Crystal, Space group, Functional, Volume [Å³/atom]
Bi3SbSe2Te4, Cm, SevenNet-0+D3(BJ) (machine-learned potential), 31.2
PtPdGeSi, Pmn21, DFT-PBEsol, 15.4
CoCu, "P6₃/mmc, No. 194", SevenNet-0 (machine-learned potential), 11.4
TaReSi₄, "P1̄, No. 2", DFT-PBE, 13.9
HfSSe, P3m1, PBE+D3(BJ), 22.9
Mg₄SnSi₃N₈, "P3m1, No. 156", PET-OMAD-S+D3(BJ) (machine-learned potential), 11.3
AuCu₅, "P2/m, No. 10", EAM (force field), 12.5
Al₃VO₆, "R3̄, No. 148", DFT-PBEsol, 8.9